First-principles data

| Crystal | System | Method | Shortest B-W distance [Å] | Bader charge of the B solute [e] | Expansion normal to the boundary, relative to the clean one [Å] |
|---|---|---|---|---|---|
| B at the Σ9 (114)[1-10] symmetric tilt grain boundary in bcc W | interstitial, 2.35 solute atoms per nm² | r²SCAN | 2.26 | -1.20 | 0.08 |